DFT-r2SCAN run on thallium trifluoride (010) [Pnma], 10.6 Å thick film finished: E_surf = 0.31 J/m²
DFT-HSE06 run on SrLaCu2As2 [P-3m1], (11-20) surface, 8.3 Å film (remark: doubtful: it includes the strain energy of another functional's geometry) finished: E_surf = 1.05 J/m²
DFT-PBEsol run on ZrRuAl (10-10) [P-62m], 21.0 Å thick film finished: E_surf = 1.97 J/m²
DFT-HSE06 run on CsLaSTe [R3m], (11-20) surface, 11.2 Å film finished: E_surf = 0.42 J/m²
DFT-PBEsol run on Pd7Cu5 (100) [C2/m], 7.2 Å thick film (remark: doubtful: the cells may differ in a second way, such as a distortion that only some of them made, so their differences needn't come from the stated change) finished: E_surf = 1.82 J/m²
rMS-RPBEl run on LaNiBi (110) [F-43m], 11.7 Å thick film (remark: doubtful: it includes the strain energy of another functional's geometry) finished: E_surf = 0.90 J/m²
HSE12 run on Zr3Ru2Si4 (010) [C2/m], 4.0 Å thick film (remark: doubtful: it includes the strain energy of another functional's geometry) finished: E_surf = 2.21 J/m²
DFT-HSE06 run on Zr3NiCu2Al3 [P-62m], (10-10) surface, 11.2 Å film (remark: doubtful: it includes the strain energy of another functional's geometry) finished: E_surf = 2.10 J/m²
DFT-r2SCAN run on ReGa3 (100) [P4_2/mnm], 12.9 Å thick film (remark: doubtful: it includes the strain energy of another functional's geometry) finished: E_surf = 1.81 J/m²
PET-OMat-S (machine-learned potential) run on Sr2Ir2Si [C2/c], (010) surface, 9.2 Å film finished: E_surf = 0.92 J/m²
r2SCAN+D3(BJ) run on ordered Rb2S0.5Se0.5 (101) [P4/mmm], 4.5 Å thick film finished: E_surf = 0.22 J/m²
MACE-MPA-0 (machine-learned potential) run on CrNi4 (110) [I4/m], 11.7 Å thick film finished: E_surf = 2.93 J/m²
DFT-HSE06 run on HfPdSi (10-10) [P-62m], 13.2 Å thick film (remark: doubtful: it includes the strain energy of another functional's geometry) finished: E_surf = 2.04 J/m²
DFT-HSE06 run on Heusler ScCu2Ga (110) [Fm-3m], 10.8 Å thick film (remark: doubtful: it includes the strain energy of another functional's geometry) finished: E_surf = 1.53 J/m²
HISS run on Ag4Sn2Se5 (10-11) [R-3m], 3.6 Å thick film (remark: doubtful: it includes the strain energy of another functional's geometry) finished: E_surf = 0.26 J/m²
DFT-HSE06 run on Hf2ZrNbN3 [R3m], (11-20) surface, 7.9 Å film (remark: doubtful: it includes the strain energy of another functional's geometry) finished: E_surf = 2.33 J/m²
DFT (LDA) run on LaAgPb (11-20) [P6_3mc], 4.9 Å thick film (remark: doubtful: it includes the strain energy of another functional's geometry) finished: E_surf = 1.09 J/m²
EAM (force field) run on L12 titanium trialuminide (111), 11.4 Å thick film finished: E_surf = 0.92 J/m²
MACE-MPA-0 (machine-learned potential) run on Mg3TaPd4 (110) [P4/mmm], 4.1 Å thick film finished: E_surf = 1.32 J/m²
PET-OMAD-S (machine-learned potential) run on LaRhAgGa2 (100) [P4/nmm], 8.6 Å thick film finished: E_surf = 1.04 J/m²
WC run on MgInBi (110) [F-43m], 5.0 Å thick film (remark: doubtful: it includes the strain energy of another functional's geometry) finished: E_surf = 0.57 J/m²
DFT (LDA) run on TiTaIr2 [P4/mmm], (110) surface, 4.1 Å film (remark: doubtful: it includes the strain energy of another functional's geometry) finished: E_surf = 2.88 J/m²
DFT-PBEsol run on CoNi (11-20) [P-6m2], 6.1 Å thick film finished: E_surf = 2.93 J/m²
r2SCAN+D3(BJ)-ATM run on VOF [P41212], (001) surface, 9.1 Å film finished: E_surf = 1.64 J/m²
MACE-MPA-0 (machine-learned potential) run on Sc4AsSe4 (001) [I4/m], 5.4 Å thick film finished: E_surf = 0.33 J/m²
PET-MAD-S 1.6 (machine-learned potential) run on Zr2Se [P63/mmc], (11-20) surface, 6.9 Å film finished: E_surf = 1.62 J/m²
DFT-PBEsol run on AgInBi [Immm], (001) surface, 5.9 Å film finished: E_surf = 0.79 J/m²
PET-MAD-S 1.6 (machine-learned potential) run on Ti4Ru (10-10) [R-3m], 6.4 Å thick film finished: E_surf = 2.52 J/m²
HISS run on FeCo7 (11-20) [P-6m2], 6.1 Å thick film (remark: doubtful: it includes the strain energy of another functional's geometry) finished: E_surf = 1.06 J/m²
SevenNet-l3i5+D3(BJ) (machine-learned potential) run on GaMoO4F (100) [P4/nmm], 10.2 Å thick film finished: E_surf = 0.51 J/m²
DFT-PBEsol run on Li6AsSb [P-6m2], (11-20) surface, 9.0 Å film finished: E_surf = 0.59 J/m²
DFT-r2SCAN run on Ba4SnF10 (100) [I4/m], 9.6 Å thick film finished: E_surf = 0.82 J/m²